Simulation summary

MS-PBEl predicts that tetragonal LaCo<sub>2</sub>SiGe (I4mm, #107) (remark: doubtful: it includes the strain energy of another functional's geometry) has an energy of mixing from LaCo2Ge2 and LaCo2Si2 in the I4/mmm structure of -0.332 meV/atom.